Relaxed structures from a DFT study of these cases:
- a regular As-As bond with added S near the interface of Al2O3 on As-terminated In0.5Ga0.5As(001)
- a regular As-As bond near the interface of Al2O3 on As-terminated In0.5Ga0.5As(001)

They can include metastable forms and reference structures, such as a clean host or a free molecule. Learned potentials proposed many of the starting structures, and made any amorphous part.

A periodic cell (Al58As56Ga24H4In24O81S, charge +2, net moment 2 μB), relaxed in r2SCAN:
248
Lattice="11.849 0 0 0 11.7451 0 -0.5169 -0.4714 31.2563" pbc="T T T"
As 0.904 0.734 0.238
As 4.129 4.701 0.21
As 7.956 2.073 0.251
As 8.142 7.717 0.269
As 10.637 4.846 0.395
H 5.218 5.745 0.407
As 0.656 6.511 0.455
As 9.589 9.705 0.631
As 3.987 9.938 0.661
In 11.788 2.781 1.557
Ga 8.529 0.019 1.738
In 5.74 2.97 1.661
In 5.971 8.63 1.689
Ga 2.604 11.672 1.739
Ga 2.575 5.692 1.857
Ga 9.028 5.942 1.88
In 11.672 8.608 1.852
As 4.139 1.398 3.069
As 10.08 1.411 3.095
As 7.391 4.442 3.092
As 4.11 7.24 3.101
As 1.402 4.131 3.299
As 1.401 10.128 3.252
As 7.312 10.216 3.271
As 10.15 7.311 3.518
Ga 8.69 2.859 4.564
In 5.72 5.782 4.623
In 11.601 11.648 4.627
In 5.66 -0.055 4.656
Ga 2.855 2.792 4.699
Ga 2.802 8.688 4.667
In 11.72 5.669 4.775
Ga 8.697 8.785 4.794
As 1.43 1.317 6.094
As 7.328 1.401 6.063
As 4.186 4.286 6.131
As 10.018 4.252 6.139
As 1.46 7.221 6.142
As 7.289 7.257 6.127
As 4.112 10.186 6.126
As 10.081 10.221 6.198
Ga 8.678 -0.054 7.568
In 5.771 2.826 7.611
In 11.674 2.79 7.557
Ga 2.803 5.752 7.573
Ga 8.665 5.769 7.575
In 5.712 8.726 7.595
In 11.681 8.685 7.608
Ga 2.75 11.623 7.612
As 10.061 1.357 9.031
As 1.406 4.302 9
As 4.144 7.211 9.03
As 10.033 7.229 9.047
As 7.314 10.214 9.017
As 4.141 1.358 9.056
As 7.331 4.317 9.083
As 1.41 10.156 9.091
In 5.749 -0.098 10.538
In 11.628 -0.114 10.519
Ga 8.728 2.828 10.483
Ga 2.772 2.865 10.47
In 11.623 5.712 10.485
In 5.705 5.775 10.542
Ga 2.783 8.641 10.493
Ga 8.645 8.731 10.477
As 1.374 1.438 11.907
As 1.396 7.162 11.93
As 4.183 10.083 11.934
As 7.368 1.403 11.976
As 10.07 4.228 11.995
As 4.113 4.296 12.012
As 7.301 7.259 11.979
As 9.988 10.189 11.962
Ga 2.775 -0.109 13.182
In 11.577 8.613 13.29
In 5.806 2.889 13.449
Ga 8.646 5.714 13.354
Ga 8.712 -0.028 13.477
In -0.173 2.813 13.536
Ga 2.695 5.719 13.475
In 5.743 8.686 13.546
As 1.235 10.315 14.53
As 4.174 1.256 14.662
As 10.066 7.079 14.771
As 4.008 7.219 14.941
As 7.433 10.194 14.943
As 7.306 4.42 14.988
As 10.09 1.395 15.091
As 1.4 4.237 15.093
Ga 2.526 8.893 15.968
In 5.789 -0.014 16.287
Ga 2.906 2.58 16.267
Ga 8.939 8.657 16.257
In -0.215 11.431 16.425
Ga 8.696 2.987 16.459
In 5.533 5.741 16.526
In 11.534 5.726 16.477
As 0.72 7.965 17.411
As 3.672 10.55 17.408
As 7.062 7.654 17.477
As 1.972 0.631 17.697
As 4.57 3.566 17.708
H 8.479 0.4 17.764
As 7.368 1.432 17.815
As 10.666 9.463 17.893
As 9.998 4.488 18.25
H 1.266 7.824 18.814
S 4.061 9.323 19.171
Al 3.029 3.965 19.431
O 9.593 -0.281 19.76
O 1.411 4.652 19.753
O 6.856 5.884 19.846
O 0.039 1.903 19.903
Al -0.141 3.703 19.868
Al 6.918 7.838 19.923
Al 8.62 5.703 19.979
Al 1.636 1.011 20.106
O 6.947 9.592 20.14
O 4.466 0.351 20.33
Al 7.441 1.726 20.287
O 8.781 7.46 20.425
Al 10.416 1.016 20.488
O 9.142 2.304 20.519
O 2.768 2.457 20.493
Al 8.289 10.66 20.539
O 3.821 5.144 20.576
Al 5.481 10.699 20.55
O 6.052 2.787 20.732
Al 4.471 1.938 20.827
O 7.063 0.134 20.94
Al 5.464 5.748 20.916
Al 2.121 5.817 21.065
O 5.471 7.506 21.141
O 1.178 -0.154 21.288
O 2.622 7.468 21.476
O 11.166 3.807 21.592
O 8.747 4.934 21.603
O 0.365 6.365 21.62
Al 9.844 8.228 21.68
O -0.304 8.875 21.866
O 9.116 9.85 21.891
Al 9.339 3.295 22.012
Al 4.122 8.323 22.03
O 4.742 10.024 22.09
O 10.532 0.728 22.269
O 6.24 5.114 22.43
Al 1.072 7.82 22.434
Al 0.671 10.376 22.383
O 4.358 2.659 22.526
Al 6.157 3.321 22.483
O 1.968 4.746 22.528
O 7.776 2.52 22.617
Al 0.162 4.966 22.642
Al 2.718 3.244 22.922
Al 7.931 5.882 22.928
O 9.294 7.139 23.007
O 1.934 9.368 23.071
Al 9.743 10.818 23.225
Al 11.412 1.825 23.358
O 1.252 2.394 23.371
Al 4.813 10.964 23.61
O 10.088 2.975 23.677
O 4.097 7.702 23.747
O 5.898 0.743 23.763
O 11.421 10.721 23.826
O 8.491 0.006 24.015
Al 7.488 1.457 24.01
O 1.218 7.274 24.141
O 3.546 0.497 24.163
O 7.097 7.038 24.246
O 6.108 3.143 24.324
O 11.441 5.134 24.337
O 8.311 4.827 24.387
O 6.15 10.004 24.411
Al 4.651 1.911 24.48
O 9.07 9.42 24.549
Al 8.812 7.698 24.636
Al 2.587 8.541 24.601
O 3.237 3.293 24.691
Al 5.402 7.181 24.798
Al 9.948 4.269 24.908
O 3.772 9.944 24.893
Al 7.735 10.439 24.989
O -0.072 1.381 25.056
Al 6.68 4.62 25.118
Al 1.492 2.35 25.275
O 5.122 5.475 25.299
Al -0.139 -0.324 25.416
Al 0.812 6.037 25.359
Al 3.022 -0.328 25.703
O 7.914 1.645 25.805
Al 3.626 4.614 25.861
O 2.477 5.877 25.976
O 9.574 6.937 25.97
Al 5.332 9.837 26.02
O 1.35 10.714 25.968
O 2.453 1.273 26.323
O 4.952 1.941 26.295
O 0.971 3.67 26.276
O 5.348 8.077 26.34
O 2.237 8.411 26.377
O 10.307 -0.016 26.5
O 9.865 3.43 26.455
Al 9.549 1.633 26.596
O 7.125 10.259 26.627
Al 6.576 2.301 26.768
O 6.825 4.065 26.762
O 4.42 11.089 26.918
O 0.297 6.657 26.962
Al 10.585 7.522 27.25
O 11.153 9.212 27.292
Al 1.138 9.526 27.379
O 3.525 3.826 27.484
Al 2.158 6.942 27.507
Al 3.512 2.008 27.562
Al 1.108 3.631 28.013
Al 10.62 10.784 28.011
Al 5.226 7.585 28.06
Al 9.7 3.678 28.299
O 3.85 6.498 28.276
Al 7.689 10.001 28.289
O 9.394 1.9 28.373
O 6.91 1.992 28.436
Al 6.766 4.805 28.36
O 6.603 6.542 28.439
O 8.388 8.442 28.392
O 0.458 11.093 28.412
O 1.855 2.107 28.648
O 11.354 4.087 28.699
O 1.7 5.266 28.72
O 1.769 8.401 28.729
Al 4.76 11.205 28.676
O 8.472 4.876 28.772
O 10.322 6.74 28.841
O 4.705 9.111 28.816
O 9.055 11.086 28.758
O 4.454 1.311 28.937
Al 3.633 4.86 28.998
Al 8.434 6.826 29.079
O 6.546 11.149 29.052
Al 8.021 0.789 29.216
O 5.437 4.067 29.242
O 2.966 11.005 29.197
Al -0.08 5.734 29.299
Al 1.547 0.437 29.362
Al 3.068 9.245 29.578
Al 5.686 2.325 29.708
H 9.479 9.418 30.453

A periodic cell (Al58As56Ga24H4In24O81S, charge -1, net moment 1 μB), relaxed in r2SCAN:
248
Lattice="11.849 0 0 0 11.7451 0 -0.5169 -0.4714 31.2563" pbc="T T T"
As 0.889 0.735 0.223
As 7.983 2.118 0.201
As 4.175 4.758 0.228
As 8.116 7.775 0.256
As 10.66 4.889 0.409
H 5.278 5.79 0.409
As 0.689 6.546 0.49
As 9.605 9.734 0.624
As 3.453 9.382 0.665
In 11.807 2.793 1.538
In 5.793 8.763 1.546
In 5.751 2.973 1.643
Ga 2.64 11.514 1.594
Ga 8.531 0.055 1.707
Ga 2.635 5.769 1.893
Ga 9.011 5.983 1.858
In 11.705 8.656 1.859
As 4.111 1.359 2.971
As 10.082 1.436 3.084
As 7.392 4.457 3.086
As 4.189 7.241 3.177
As 7.256 10.232 3.179
As 1.423 4.159 3.269
As 1.387 10.183 3.289
As 10.144 7.344 3.493
Ga 8.69 2.882 4.546
In 5.648 -0.025 4.601
Ga 2.857 2.776 4.638
In 11.58 11.674 4.639
In 11.722 5.69 4.742
In 5.722 5.758 4.663
Ga 2.802 8.697 4.65
Ga 8.654 8.809 4.73
As 7.309 1.424 6.037
As 1.419 1.355 6.078
As 4.166 4.257 6.126
As 10.017 4.286 6.12
As 1.444 7.247 6.128
As 7.29 7.282 6.113
As 4.106 10.226 6.104
As 10.029 10.239 6.166
Ga 8.653 -0.027 7.548
In 11.673 2.834 7.546
Ga 2.793 5.77 7.546
Ga 2.741 -0.081 7.59
In 5.76 2.833 7.611
Ga 8.67 5.812 7.561
In 11.656 8.72 7.578
In 5.708 8.764 7.567
As 10.048 1.39 8.998
As 1.398 4.345 8.992
As 4.133 7.249 8.993
As 10.024 7.273 9.04
As 7.298 10.248 9.007
As 4.118 1.39 9.056
As 7.318 4.359 9.052
As 1.381 10.207 9.056
In 5.726 -0.069 10.529
In 11.605 -0.068 10.517
Ga 2.762 2.92 10.477
Ga 8.716 2.87 10.451
In 5.692 5.821 10.521
In 11.623 5.768 10.479
Ga 2.777 8.705 10.452
Ga 8.635 8.774 10.481
As 1.353 1.489 11.893
As 7.338 1.457 11.928
As 1.397 7.245 11.886
As 4.158 10.133 11.922
As 10.056 4.275 11.954
As 4.103 4.366 12.007
As 7.278 7.303 11.966
As 9.964 10.239 11.966
Ga 2.767 -0.034 13.195
Ga 8.635 5.75 13.332
In 11.607 8.693 13.29
In 5.793 2.929 13.44
Ga 8.643 0.029 13.463
In -0.189 2.882 13.523
Ga 2.698 5.845 13.461
In 5.721 8.737 13.546
As 1.264 10.368 14.542
As 4.159 1.338 14.66
As 10.067 7.136 14.707
As 7.339 10.292 14.948
As 10.031 1.457 15.017
As 1.367 4.387 15.018
As 7.301 4.455 14.962
As 3.982 7.332 14.971
Ga 8.934 8.754 16.143
Ga 2.637 9.12 16.103
Ga 2.858 2.761 16.188
In -0.245 -0.194 16.35
In 5.513 -0.122 16.394
Ga 8.666 2.999 16.459
In 5.565 5.844 16.492
In 11.499 5.82 16.479
As 0.71 8.063 17.368
As 1.857 0.906 17.522
As 7.227 7.622 17.455
As 4.583 3.663 17.635
H 8.406 0.343 17.675
As 7.304 1.39 17.745
As 10.636 9.561 17.778
As 3.457 10.697 17.799
As 9.987 4.506 18.213
H 1.127 7.893 18.812
Al 3.094 3.941 19.433
S 4.376 8.756 19.381
O 9.654 -0.299 19.807
Al -0.129 3.758 19.843
O 1.467 4.634 19.774
Al 6.413 7.879 19.793
O 0.017 1.961 19.895
O 6.864 6.02 19.908
Al 1.593 1.042 19.971
Al 8.672 5.841 19.955
Al 7.45 1.637 20.202
O 7.048 9.473 20.226
O 4.556 0.228 20.333
Al 10.409 1.079 20.431
O 2.833 2.387 20.428
O 9.296 7.397 20.359
O 9.108 2.308 20.5
Al 8.374 10.554 20.535
O 3.877 5.088 20.631
Al 5.566 10.58 20.6
O 6.075 2.658 20.77
O 7.153 0.049 20.925
Al 4.488 1.812 20.852
Al 5.512 5.697 21.033
Al 2.167 5.773 21.098
O 1.157 -0.148 21.169
O 8.738 4.909 21.533
O 2.65 7.406 21.534
O 5.599 7.376 21.519
O 11.181 3.811 21.581
O 0.406 6.344 21.657
Al 9.939 8.188 21.741
O -0.222 8.873 21.867
Al 9.342 3.298 22.012
Al 4.156 8.311 21.999
O 9.208 9.844 21.952
O 10.529 0.851 22.244
O 4.801 10.012 22.151
Al 0.745 10.375 22.311
Al 1.122 7.815 22.429
O 4.367 2.577 22.545
Al 6.202 3.185 22.524
O 6.29 4.968 22.469
O 1.99 4.694 22.551
O 7.846 2.449 22.689
Al 0.184 4.943 22.652
Al 7.94 5.803 22.869
Al 2.754 3.206 22.958
O 9.184 7.127 23.044
O 2.006 9.404 23.032
Al 9.856 11.065 23.011
Al 11.44 1.904 23.37
O 1.298 2.336 23.384
Al 4.872 10.946 23.649
O 10.152 3.056 23.691
O 11.447 10.773 23.734
O 5.955 0.732 23.792
O 4.061 7.716 23.786
Al 7.579 1.35 24.037
O 8.576 -0.123 24.054
O 3.6 0.49 24.196
O 1.208 7.36 24.155
O 8.351 4.77 24.317
O -0.343 5.156 24.349
O 6.102 3.158 24.368
O 7.025 6.776 24.446
O 6.203 9.973 24.441
Al 4.692 1.907 24.513
Al 2.612 8.583 24.587
O 3.232 3.251 24.722
Al 8.762 7.472 24.757
Al 5.311 7.148 24.856
O 9.044 9.141 24.904
O 3.815 9.952 24.917
Al 9.97 4.37 24.958
Al 6.669 4.75 25.037
Al 7.817 10.293 25.035
O -0.084 1.381 25.057
Al 1.513 2.308 25.305
O 5.02 5.445 25.323
Al -0.14 -0.343 25.365
Al 0.808 6.13 25.351
Al 3.049 -0.343 25.721
O 7.981 1.643 25.786
Al 3.572 4.58 25.889
O 1.351 10.69 25.915
O 2.436 5.854 25.991
O 9.649 6.612 25.989
Al 5.369 9.841 26.049
O 4.976 1.948 26.323
O 0.985 3.592 26.326
O 2.469 1.234 26.358
O 5.339 8.08 26.377
O 2.266 8.406 26.357
O 10.336 -0.033 26.485
O 9.896 3.444 26.465
Al 9.616 1.642 26.579
Al 6.623 2.38 26.68
O 6.863 4.148 26.698
O 7.114 10.282 26.664
O 4.434 11.084 26.945
O 0.31 6.685 26.972
Al 10.56 7.473 27.253
O 11.152 9.171 27.271
Al 1.14 9.498 27.346
O 3.503 3.806 27.518
Al 2.161 6.951 27.512
Al 3.538 1.984 27.588
Al 10.642 10.753 27.981
Al 1.13 3.606 28.05
Al 5.22 7.597 28.095
Al 9.718 3.681 28.294
Al 6.784 4.835 28.316
O 3.854 6.493 28.275
O 8.46 8.411 28.323
Al 7.724 9.979 28.29
O 9.437 1.891 28.36
O 6.951 2.007 28.354
O 0.485 11.059 28.382
O 6.612 6.567 28.465
O 1.879 2.08 28.684
O 11.37 4.071 28.731
O 1.788 8.412 28.692
O 9.085 11.072 28.74
Al 4.788 11.191 28.701
O 8.48 4.875 28.774
O 1.705 5.256 28.75
O 10.344 6.72 28.87
O 4.723 9.127 28.852
O 4.5 1.306 28.954
Al 3.644 4.863 29.011
Al 8.458 6.824 29.115
O 6.587 11.138 29.075
Al 8.045 0.791 29.163
O 5.466 4.073 29.204
O 2.995 11.02 29.227
Al -0.065 5.715 29.346
Al 1.553 0.408 29.364
Al 5.753 2.337 29.649
Al 3.063 9.257 29.609
H 9.517 9.445 30.452

A periodic cell (Al58As56Ga24H4In24O81S, charge -2), relaxed in r2SCAN:
248
Lattice="11.849 0 0 0 11.7451 0 -0.5169 -0.4714 31.2563" pbc="T T T"
As 0.94 0.766 0.238
As 7.966 2.139 0.182
As 4.173 4.748 0.195
As 8.134 7.76 0.268
As 10.677 4.883 0.393
H 5.275 5.781 0.369
As 0.7 6.545 0.466
As 9.623 9.727 0.627
As 3.497 9.402 0.659
In -0.021 2.804 1.554
In 5.758 2.983 1.647
In 5.822 8.752 1.56
Ga 2.676 11.52 1.61
Ga 8.547 0.055 1.701
Ga 2.649 5.763 1.876
Ga 9.035 5.972 1.864
In 11.724 8.647 1.867
As 4.143 1.355 2.994
As 10.1 1.429 3.083
As 7.412 4.451 3.097
As 4.21 7.225 3.172
As 7.287 10.226 3.186
As 1.452 4.163 3.277
As 1.414 10.175 3.294
As 10.173 7.328 3.504
In 5.685 -0.038 4.625
Ga 8.712 2.868 4.561
Ga 2.88 2.772 4.657
In 5.742 5.752 4.68
Ga 2.831 8.682 4.659
Ga 8.683 8.798 4.748
In 11.603 11.666 4.652
In 11.754 5.684 4.768
As 1.443 1.347 6.094
As 7.347 1.405 6.06
As 4.197 4.241 6.149
As 10.049 4.265 6.131
As 7.314 7.273 6.13
As 4.147 10.197 6.115
As 1.485 7.231 6.151
As 10.065 10.223 6.186
Ga 2.781 -0.105 7.595
Ga 8.69 -0.049 7.586
In 5.792 2.81 7.642
In 11.7 2.821 7.587
Ga 2.826 5.749 7.588
Ga 8.7 5.794 7.574
In 5.736 8.738 7.617
In 11.696 8.702 7.609
As 10.086 1.365 9.039
As 1.429 4.327 9.037
As 4.171 7.211 9.049
As 7.339 10.221 9.046
As 4.158 1.344 9.071
As 7.359 4.34 9.065
As 10.063 7.24 9.05
As 1.442 10.182 9.069
In 11.673 -0.1 10.54
Ga 2.799 2.865 10.501
Ga 8.747 2.859 10.491
In 11.653 5.761 10.538
Ga 2.816 8.684 10.509
Ga 8.691 8.737 10.516
In 5.758 -0.106 10.583
In 5.739 5.769 10.578
As 1.408 1.442 11.941
As 1.394 7.27 11.948
As 7.358 1.455 11.955
As 10.105 4.24 12.004
As 4.136 4.287 12.03
As 7.333 7.264 11.996
As 4.216 10.078 11.992
As 10.04 10.21 11.976
Ga 2.82 -0.083 13.259
Ga 8.714 0.022 13.441
Ga 8.682 5.722 13.391
Ga 2.717 5.796 13.433
In -0.22 8.719 13.437
In 5.774 2.837 13.54
In -0.136 2.836 13.587
In 5.807 8.677 13.645
As 1.349 10.375 14.699
As 4.222 1.17 14.811
As 10.102 7.089 14.809
As 4.071 7.148 14.947
As 7.554 10.215 14.908
As 1.471 4.336 15.022
As 7.336 4.385 14.988
As 10.098 1.375 15.05
Ga 2.725 8.89 16.069
Ga 2.926 2.675 16.253
Ga 8.974 8.625 16.367
In 5.723 11.339 16.429
Ga 8.721 2.937 16.458
In 11.553 5.688 16.505
In -0.124 -0.14 16.556
In 5.71 5.779 16.605
As 6.81 8.026 17.279
As 0.793 7.939 17.384
H 8.486 0.327 17.729
As 7.337 1.321 17.74
As 4.608 3.592 17.748
As 3.554 10.512 17.673
As 1.262 1.813 17.792
As 10.797 9.497 17.903
As 9.931 4.428 18.199
H 1.297 7.754 18.799
S 4.133 9.088 19.323
Al 2.97 3.929 19.413
Al 6.261 7.963 19.63
Al -0.124 3.571 19.718
O 1.384 4.656 19.779
O 9.541 11.35 19.788
Al 8.592 5.859 19.869
O 6.794 6.132 19.892
Al 1.585 1.031 20.12
Al 7.425 1.612 20.182
O 6.893 9.502 20.233
O 4.484 0.338 20.295
O -0.051 1.816 20.269
O 9.323 7.367 20.258
O 9.094 2.189 20.531
Al 10.328 0.891 20.564
O 3.799 5.101 20.606
Al 8.267 10.516 20.585
Al 5.482 10.687 20.619
O 2.749 2.474 20.716
O 6.111 2.724 20.733
Al 4.507 1.93 20.795
O 7.066 0.057 20.967
Al 5.416 5.78 20.978
Al 2.082 5.786 21.073
O 1.291 -0.231 21.27
O 5.292 7.501 21.255
O 11.077 3.89 21.451
O 8.641 4.908 21.457
O 2.558 7.426 21.507
Al 9.952 8.146 21.637
O 0.323 6.375 21.67
Al 9.332 3.32 21.902
O -0.256 8.892 21.907
O 9.133 9.74 21.928
Al 3.975 8.398 22.06
O 4.711 10.07 22.148
O 10.51 0.543 22.326
O 6.233 5.087 22.435
Al 0.723 10.359 22.39
O 4.426 2.613 22.534
Al 6.202 3.283 22.482
O 1.91 4.681 22.51
Al 1.06 7.793 22.462
Al 0.108 4.916 22.572
O 7.821 2.525 22.671
Al 2.689 3.129 22.679
Al 7.944 5.818 22.825
O 9.208 7.115 22.978
O 2.019 9.352 23.048
Al 9.778 10.712 23.245
Al 11.421 1.733 23.295
O 1.256 2.292 23.285
O 10.158 2.946 23.565
Al 4.83 10.987 23.65
O 5.93 0.748 23.813
O 4.042 7.721 23.787
O -0.382 10.636 23.88
O 8.519 -0.077 24.043
Al 7.551 1.396 23.988
O 3.568 0.514 24.168
O 1.175 7.33 24.184
O 6.106 3.203 24.341
O 8.367 4.791 24.288
O 11.433 5.127 24.295
Al 4.652 1.968 24.434
O 7.043 6.857 24.375
O 6.15 9.977 24.429
O 3.184 3.273 24.607
Al 8.775 7.601 24.641
Al 2.58 8.557 24.622
O 9.051 9.326 24.589
Al 9.969 4.209 24.818
Al 5.325 7.167 24.826
O 3.775 9.966 24.926
O -0.063 1.373 25.022
Al 6.685 4.767 25.018
Al 7.742 10.377 25.006
Al 1.524 2.363 25.186
O 5.039 5.469 25.293
Al 0.786 6.032 25.334
Al -0.113 -0.32 25.422
Al 3.038 -0.296 25.708
O 7.948 1.663 25.765
Al 3.561 4.585 25.792
O 2.447 5.878 25.964
O 9.555 6.908 26
Al 5.325 9.844 26.038
O 1.375 10.731 25.992
O 0.973 3.664 26.221
O 2.446 1.296 26.304
O 4.939 2.012 26.27
O 9.891 3.425 26.397
O 5.326 8.085 26.356
O 2.245 8.423 26.382
O 10.328 -0.008 26.5
Al 9.569 1.637 26.564
Al 6.588 2.41 26.64
O 7.121 10.247 26.646
O 6.876 4.172 26.675
O 0.288 6.664 26.944
O 4.443 11.137 26.916
Al 10.587 7.524 27.247
O 11.154 9.219 27.292
Al 1.145 9.535 27.383
Al 3.516 2.028 27.531
O 3.467 3.843 27.458
Al 2.146 6.954 27.493
Al 1.127 3.647 27.96
Al 10.624 10.792 28.01
Al 5.215 7.614 28.077
Al 9.707 3.709 28.231
O 9.402 1.931 28.336
O 6.913 2.038 28.322
Al 6.782 4.858 28.29
O 3.844 6.521 28.268
Al 7.689 10.024 28.306
O 6.608 6.587 28.447
O 8.408 8.475 28.423
O 0.458 11.101 28.418
O 1.847 2.119 28.63
O 11.36 4.102 28.652
O 8.482 4.899 28.74
O 1.694 5.282 28.708
O 1.773 8.425 28.71
O 9.053 11.123 28.739
Al 4.761 11.238 28.673
O 4.716 9.155 28.812
O 4.46 1.349 28.916
O 10.337 6.758 28.852
Al 3.633 4.88 28.965
O 6.551 11.194 29.047
Al 8.015 0.844 29.147
Al 8.449 6.853 29.105
O 5.444 4.103 29.158
O 2.979 11.038 29.195
Al -0.078 5.731 29.311
Al 1.551 0.457 29.354
Al 5.719 2.368 29.623
Al 3.068 9.274 29.6
H 9.538 9.427 30.453
